DFT results

compound; symmetry; case; method; Sb p-orbital character of the CBM in the freestanding monolayer [%]
SbAsO3; P21/c; orbitals: As O Sb; r2SCAN+D4; 48